Calculated properties

r²SCAN gives Sc4Ir7Si6 (Im-3m) a ρ_calc of 10.90 g/cm³, an energy relative to the most stable decomposition products of -29 meV/atom, a cohesive energy of 6.64 eV atom⁻¹ and a D(EF) of 0.37 per eV per atom. r²SCAN predicts that BaAl2H8 (R-3m) has a G-modulus of 12 GPa and a Young's modulus E of 31 GPa. r²SCAN gives Na4LiH5 (Immm) an average energy required to remove all H2 of 1.30 eV per molecule and a theoretical weight loss on complete H2 release of 4.85 %. r²SCAN predicts that the (101) surface of Fe8Pt (I4/mmm) has a surface energy σ of 2.33 J m-2.